First-principles data

(111) cubic Rb2ReI6 surface (space group Fm-3m), 13.0-Å-thick slab by HSE (remark: not the ground state) -> calculated band gap 2.20 eV
(100) tetragonal VW8 surface (space group I4/mmm), 18.8-Å-thick slab by SOGGA -> calculated band gap 0.00 eV
orthorhombic MgCd2SSe2 (space group Immm) by HSE -> calculated band gap 1.09 eV
(001) monoclinic Ag2TeO3 surface (space group P21/c), 7.2-Å-thick slab by r²SCAN -> calculated band gap 1.76 eV
MgPbSe2 (space group R3m), (11-20) surface, 6.0 Å film by sX-LDA -> calculated band gap 2.00 eV
(110) orthorhombic Ag9Cu surface (space group Pmmm), 9.3-Å-thick slab by GGA-PBEsol -> calculated band gap 0.00 eV
Sc3In2Se6, (010) thin film, approximately 12 Å thick, indexed in the unit cell of the ordered structure by HSE -> calculated band gap 0.00 eV
SrAuBi (space group P-6m2) by HSE -> calculated band gap 0.00 eV
(101) tetragonal CuSO4 surface (space group P-42c), 11.8-Å-thick slab by r²SCAN -> calculated band gap 0.00 eV
(001) cubic CoPTe surface (space group P213), 5.8-Å-thick slab by r²SCAN -> calculated band gap 0.31 eV
(001) tetragonal LaSbO4 surface (space group I41/a), 11.6-Å-thick slab by HSE -> calculated band gap 4.60 eV
CuAl8, (100) film, about 8 Å thick ({110} on the underlying cubic axes), with Ti for the outermost Al by GGA-PBEsol -> calculated band gap 0.00 eV
Fe3PtNi2, (110) thin film, ≈7-Å-thick layer with the outermost Fe substituted by W, indices in the ordered crystal's lattice basis by HISS -> calculated band gap 0.00 eV
KSmS2 (space group R-3m) by v2-sregTM -> calculated band gap 0.00 eV
TaMoSe3Te (space group Cm), sheet, 2 layers by HSE06+D3(BJ) (remark: doubtful) -> calculated band gap 0.25 eV
(100) tetragonal W3Mo surface (space group I4/mmm), 6.7-Å-thick slab by HSE -> calculated band gap 0.00 eV